4H-SiC in No. 186, Cl<sub>C</sub>–H<sub>i</sub> center, 4H polytype, charge +1, spin 1/2, on the quasi-cubic site of C, about C1 symmetry, nucleus: C with 4 Si at 1.86 to 1.89 Å, 4.36 Å from the atom with the most spin | PBEsol on HSE06 geometries | isotropic ¹³C hyperfine coupling constant: 48.7 MHz | ¹³C anisotropic hyperfine parameter b (A∥ = a + 2b): 0.81 MHz | site spin magnetisation (Voronoi-cell integration): 0.016 electrons